According to MACE-MPA-0 (machine-learned potential), Ag5 Ba1 Mg1 P2 [P4/mmm] (remark: without LO-TO splitting) has an ω_max(Γ) of 247 cm-1.
At the PET-OMat-S (machine-learned potential) level, Ba1 Ge3 Te4 [Pm] (remark: without LO-TO splitting) shows an ω_max(Γ) of 178 cm-1.